{"compound": "monoclinic Ga2O3", "system": "O_i-Hf_Ga associate, charge 0, spin 1/2, on the Ga site with 6 O at a mean 2.00 Å, about C1 symmetry, nucleus: O with 1 Ga at 2.00 Å, 2 O at 2.05 to 2.20 Å and 1 Hf at 2.08 Å, part of the defect and with the most spin", "method": "PBEsol on HSE06 geometries", "remark": "this charge is never the stable one", "isotropic ¹⁷O hyperfine coupling a [MHz]": -22.2, "axial ¹⁷O hyperfine coupling b (A∥ = a + 2b) [MHz]": -89.0, "quadrupole coupling eQVzz/h of ¹⁷O [MHz]": -6.47, "net spin on the atom (in its Voronoi cell) [electrons]": 0.534}
{"compound": "θ-Al2O3", "space_group": "#12", "system": "Hf_Al center, charge 0, spin 1/2, on the Al site with 6 O at a mean 1.93 Å, about Cs symmetry, nucleus: O with 3 Al at 1.75 to 1.88 Å, 3.43 Å from the atom with the most spin", "method": "DD-PBE0 on HSE06 geometries", "isotropic ¹⁷O hyperfine coupling a [MHz]": -27.9, "axial ¹⁷O hyperfine coupling b (A∥ = a + 2b) [MHz]": -2.70, "quadrupole coupling eQVzz/h of ¹⁷O [MHz]": 2.96, "net spin on the atom (in its Voronoi cell) [electrons]": 0.039}
{"compound": "monoclinic O2Zr", "system": "Pb_Zr center, charge -1, spin 1/2, about C1 symmetry, nucleus: O with 2 Zr at 2.00 to 2.10 Å and 1 Pb at 2.19 Å, 2.19 Å from the atom with the most spin", "method": "PBEsol on HSE06 geometries", "remark": "this charge is never the stable one", "isotropic ¹⁷O hyperfine coupling a [MHz]": -50.0, "axial ¹⁷O hyperfine coupling b (A∥ = a + 2b) [MHz]": -13.5, "quadrupole coupling eQVzz/h of ¹⁷O [MHz]": -2.68, "net spin on the atom (in its Voronoi cell) [electrons]": 0.089}
{"compound": "o-HfO2", "space_group": "#29", "system": "O_i-Si_Hf associate, charge +1, spin 1/2, about C1 symmetry, nucleus: O with 1 O at 1.31 Å, 1 Si at 1.81 Å and 1 Hf at 2.87 Å, part of the defect and with the most spin", "method": "HSE06", "remark": "the electron may be partly the host's own", "isotropic ¹⁷O hyperfine coupling a [MHz]": -55.3, "axial ¹⁷O hyperfine coupling b (A∥ = a + 2b) [MHz]": -101, "quadrupole coupling eQVzz/h of ¹⁷O [MHz]": 13.2, "field-gradient asymmetry η": 0.87, "net spin on the atom (in its Voronoi cell) [electrons]": 0.560, "net s spin on the atom (in its PAW sphere) [electrons]": 0.010}
{"compound": "HfZrO4", "space_group": "Pc", "system": "Rh on Hf's site, polar orthorhombic phase, Hf and Zr in alternate (001) planes, charge -2, spin 1/2, about C1 symmetry, nucleus: O with 2 Zr at 2.14 to 2.22 Å, 1 Rh at 2.15 Å and 1 Hf at 2.22 Å, 2.15 Å from the atom with the most spin", "method": "PBEsol on HSE06 geometries", "isotropic ¹⁷O hyperfine coupling a [MHz]": -8.94, "axial ¹⁷O hyperfine coupling b (A∥ = a + 2b) [MHz]": -1.70, "quadrupole coupling eQVzz/h of ¹⁷O [MHz]": -2.17, "net spin on the atom (in its Voronoi cell) [electrons]": 0.009}
{"compound": "HfO4Si", "space_group": "#141", "system": "Ni_Hf center, charge -2, spin 1, about C2v symmetry, nucleus: O with 1 Si at 1.61 Å, 1 Hf at 2.16 Å and 1 Ni at 2.20 Å, 2.2 Å from the atom with the most spin, mean of 2 alike", "method": "r2SCAN on HSE06 geometries", "remark": "in a test radical the isotropic part was over 25% off the all-electron value", "isotropic ¹⁷O hyperfine coupling a [MHz]": -15.6, "axial ¹⁷O hyperfine coupling b (A∥ = a + 2b) [MHz]": -2.47}